Computed values

Compound & Symmetry & Method & Result \\
\hline
AuBr$_2$Rb & R$\bar{3}$m & r²SCAN+rVV10 & abs(C$_Q$) for Br 262 MHz; highest-frequency Br NQR line 131 MHz \\
AsGe$_2$Ti$_6$ & P$\bar{6}$2m & r2SCAN meta-GGA & abs(C$_Q$) for As 44.3 MHz; highest-frequency As NQR line 22.1 MHz \\
C$_{14}$H$_{13}$NOS & P2$_1$ & r²SCAN+rVV10 & abs(C$_Q$) for N 3.93 MHz; highest-frequency N NQR line 2.97 MHz; V$_{zz}$ at the S nucleus 15.9 ×10²¹ V/m²; asymmetry parameter η of the S EFG tensor 0.46; abs(C$_Q$) for S 26.6 MHz; highest-frequency S NQR line 13.8 MHz \\
Ca$_2$Ge$_3$Pt$_4$Sb & P$\bar{4}$m2 & r2SCAN meta-GGA & abs(C$_Q$) for Sb 190 MHz; highest-frequency Sb NQR line 56.9 MHz \\
InScZn$_2$ & P4/mmm & r2SCAN meta-GGA & abs(C$_Q$) for Zn 7.85 MHz; highest-frequency Zn NQR line 2.35 MHz; V$_{zz}$ at the In nucleus 11.2 ×10²¹ V/m²; asymmetry parameter η of the In EFG tensor 0.00; abs(C$_Q$) for In 210 MHz; highest-frequency In NQR line 35.0 MHz \\
As$_4$Ca$_2$Ni$_3$Zn & P$\bar{4}$m2 & r2SCAN meta-GGA & abs(C$_Q$) for Zn 0.644 MHz; highest-frequency Zn NQR line 0.193 MHz \\
BiMoO$_6$Sc & P$\bar{3}$1c & r2SCAN meta-GGA & abs(C$_Q$) for Sc 7.76 MHz; highest-frequency Sc NQR line 1.66 MHz; V$_{zz}$ at the Mo nucleus 2.17 ×10²¹ V/m²; asymmetry parameter η of the Mo EFG tensor 0.00; abs(C$_Q$) for Mo 1.15 MHz; highest-frequency Mo NQR line 0.346 MHz \\
AsCo$_5$Cr & P4/mmm & r2SCAN meta-GGA & abs(C$_Q$) for As 43.1 MHz; highest-frequency As NQR line 21.5 MHz \\